Computed values

| Crystal | Space group | Case | Functional | Remark | Result |
|---|---|---|---|---|---|
| AuMg3Pd12 | P4/mmm, tetragonal | 197Au Mössbauer effect | r²SCAN | - | quadrupole splitting (Au) 0.08 mm/s |
| CoGa4Ir2Y | R-3m, rhombohedral | - | r²SCAN | - | field gradient Vzz (Ir) -1.50 ×10²¹ V/m²; field gradient's asymmetry (Ir) 0.52; quadrupole coupling size (Ir) 29.7 MHz; highest NQR line (Ir) 15.5 MHz |
| CoNiSc | Imma, orthorhombic | - | r2SCAN with spin–orbit coupling | - | magnetic anisotropy constant 0.20 MJ/m³; magnetic anisotropy energy 0.050 meV per magnetic atom; magnetic anisotropy field 1.6 T; magnetic hardness parameter 1.58 |
| monoclinic HfO2 | P21/c | Ba on Hf's site next to C on O's site | r²SCAN | - | binding energy (positive if they attract) (Ba_Hf(-2) + C_O(+4) → Ba_Hf–C_O(+2)) 3.70 eV; binding energy (positive if they attract) (Ba_Hf(-2) + C_O(-2) → Ba_Hf–C_O(-4)) -1.67 eV |
| Bi2W2O9 | Pbcn | Bi on W's site, in the growth that favours it most | r2SCAN with HSE06 band edges | - | formation energy with Fermi level at valence band top (charge +2) 3.17 eV; formation energy with Fermi level at valence band top (charge 0) 4.21 eV; formation energy with Fermi level at valence band top (charge -1) 4.91 eV |
| Al3GaN4 | P-43m, cubic | - | r²SCAN | signs depend on the cell's orientation | ions' part of the Pockels coefficient (r41) 0.72 pm/V |
| MnSi/Si(111) interface, with Mg segregation | - | - | r²SCAN | - | interface energy 1.06 J/m² |
| MoMnCo2 | P4/mmm | - | r2SCAN with spin–orbit coupling | - | orbital moments (spins along c, Mo) -0.025 μB; orbital moments (spins along c, Mn) 0.013 μB; orbital moments (spins along a, Mn) 0.013 μB |